C18H4Cl4As4S4 (space group #2), +3% [001] uniaxial strain
functional: rVV10
electron effective mass m*: 1.69 m₀

Sr3GeO5 (space group #215)
functional: AK13
electron effective mass m*: 0.75 m₀

delafossite CuGaO2 (space group R-3m), +1.12% shear strain between [1-100] and [0001]
functional: DFT-PBEsol
electron effective mass m*: 0.47 m₀

Cs2LiNF6 (space group Fm-3m)
functional: DFT (LDA)
electron effective mass m*: 1.72 m₀

C4H7N3S2 (space group P21/c)
functional: HSE06+D3
remark: doubtful: the cells may differ in a second way, such as a distortion that only some of them made, so their differences needn't come from the stated change
electron effective mass m*: 0.84 m₀

C4H10N2O4 (space group #56), (010)-plane biaxial strain: +2%
functional: rVV10
electron effective mass m*: 3.22 m₀

MoBiF6 (space group #148)
functional: MGGAC
electron effective mass m*: 0.84 m₀

AlGa4NP4 (space group P1)
functional: DFT-r2SCAN
remark: doubtful
electron effective mass m*: 0.35 m₀